We ran HSE06 on TaV2Pd9 (P-3m1, #164) and found that its E_form is -0.57 eV/atom.

We ran r2SCAN+D4 on LiCuGa2Se4 (I-4, #82) (remark: doubtful: it includes the strain energy of another functional's geometry) and found that its E_form is -0.80 eV/atom.